Computed values

crystal  space group  case  functional  remark  result
ScZrIn  No. 107  -  HSE  -  calculated energy band gap 0.0 eV
BeHg3S4  No. 121  (100) surface, 11.2 Å film  HSE  -  mean nearest-neighbor separation 2.243 Å; film thickness (nucleus to nucleus) 11.56 Å; shortest interatomic distance 2.038 Å
Ca3BPO3  No. 194  Se_P defect, 1 in 6  GGA-PBEsol  doubtful: the moment doesn't fit the electron count, so bands are partly filled on this k-mesh  cell spin magnetic moment 0.889 Bohr magnetons; largest atomic spin magnetic moment 0.026 Bohr magnetons
Sr3In11  No. 12  K_Sr defect (12-fold site), 1 in 6  r²SCAN  -  density of states N(E) averaged over approximately E_F ± 0.4 eV 0.360 states/eV per atom